formula	case	method	remark	core-level P 2p3/2 binding energy (from the vacuum level of the adsorbate-free surface, calibrated to one measured line) [eV]	core-level P 2p3/2 binding-energy shift (relative to the substrate's own line) [eV]
InP(110) (clean surface)	surface P atom (bonded to 3 In, and to Hf of the adsorbate; 0.1 Å below the adsorbate-free surface's top heavy atom) beside intact adsorbed Hf(NMe2)4, adsorption density 0.68 nm⁻²	PBEsol ΔSCF on r²SCAN+rVV10 geometries	its lab check passed, but had no case like this	133.13	-0.38